Calculated properties

Formula & Symmetry & Functional & Volume per atom [Å^3/atom] \\
\hline
Ru$_{4}$Pt$_{3}$ & I4/mmm & PET-MAD-S 1.6 (machine-learned potential) & 14.2 \\
Ti$_{4}$RuPd & P4/mmm & r2SCAN meta-GGA & 15.5 \\